First-principles data

According to DFT (r2SCAN), cubic Al$_4$AsN$_3$ in P$\bar{4}$3m has a formation energy of -1.01 eV/atom.
According to PBE+U, monoclinic Na$_3$SbFe$_2$O$_6$ in C2/m has a formation energy of -1.88 eV/atom.
At the DFT (PBE) level, Ti5NiSnGe in Amm2 shows a formation energy of -0.32 eV/atom.
According to DFT (PBE), orthorhombic SnSi$_2$O$_6$ in C222 has a formation energy of -2.16 eV/atom.